Computed values

* Co4GeSi in Pmn21: r2SCAN volume 11 Å^3/atom
* Mn3(SCN)2S2 in C2/m: r2SCAN+rVV10 (remark: the magnetic order is undecided) site magnetic moment (max.) 3.96 μB, magnetic polarization J 0.00 T, absolute spin polarisation at the Fermi level 0.00 %, magnetic energy difference ΔE = E_other − EFM (lowest-energy other order) -58.7 meV per magnetic atom
* barium zinc oxide Ba3Zn2O5 in P4/mmm: r2SCAN formation enthalpy -2.1 eV per atom
* AcCuO3 in Pm-3m: r2SCAN site magnetic moment (max.) 0.66 μB, magnetic polarization J 0.00 T, absolute spin polarisation at the Fermi level 0.00 %, magnetic energy difference ΔE = E_other − EFM (lowest-energy other order) -43 meV per magnetic atom
* ScFe in P6/mmm: r2SCAN crystal density 4.56 g/cc, decomposition energy ΔEd (compound minus competing phases) 296 meV/atom, E_coh 4.17 eV per atom, D(EF) 0.71 per eV per atom
* Sr3Ti4Si16N28 in P-43m: r2SCAN volume 11 Å^3/atom
* aluminum molybdenum oxide AlMo5O9 in P-3, transition: Néel: HSE06 fit to orders MFA antiferromagnetic ordering temperature T_N by total-energy mapping with the HSE06 hybrid functional 2447 K, Curie-Weiss temperature from HSE06 energy mapping -2859 K, magnon bandwidth W from a fit to HSE06 energies of magnetic configurations 434 meV, spin-wave speed c from a spin model fitted to HSE06 energies of magnetic orderings 115.8 km s⁻¹
* zirconium molybdenum oxide ZrMoO4 in I4_1md: r2SCAN net magnetization 0.3 μB/atom
* Ba5CuC2O2 in Cmcm: r2SCAN (remark: the magnetic order is undecided) net magnetization 0.1 μB/atom
* L12 Ni3Ge: PBEsol+DMFT at 600 K with a fixed double counting, paramagnetic PM-state E_gap (DMFT) 0.0 eV, m*/m_band (DMFT) 1.57, γ_DMFT per f.u. 7.9 mJ/(mol K²), largest instantaneous local magnetic moment along one axis from DMFT 1.00 μB, largest long-lived local moment of the paramagnet along a single axis from dynamical mean-field theory 0.09 μB
* nickel palladium oxide NiPdO3 in R-3, start: r²SCAN: G0W0@r2SCAN G₀W₀(r²SCAN) bandgap 2.00 eV, G0W0/r2SCAN lowest spin-allowed direct bandgap 2.07 eV, CBM spin splitting (G0W0, r²SCAN starting point) 0.00 eV, energy separation between the spin-up and spin-down valence band maxima in single-shot GW starting from r2SCAN 0.00 eV
* Y9Sb7O24 in Cmm2: r2SCAN compression modulus 90 GPa
* MnB3 in C2/m, double counting: fixed, bands: pbesol, kelvin: 600: PBEsol+DMFT at 600 K with a fixed double counting percentage of magnetic-ion-derived states at the poorer edge of the DMFT gap Eg, reported as 0 if Eg is zero or set by a wide band 0.00 %, site-averaged persistent magnetic moment μ_Mn in DMFT 0.16 μB
* hafnium platinum silicide Hf4PtSi5 in P4/m: r2SCAN formation enthalpy -0.7 eV per atom
* lithium zinc scandium sulfide LiZn2ScS4 in P-3m1, (0001) slab: r2SCAN+rVV10 (remark: may be polar) surface energy σ 1.4 J m-2
* NbP2Se7 in C2/m, no spin: r2SCAN+rVV10 volume 25 Å^3/atom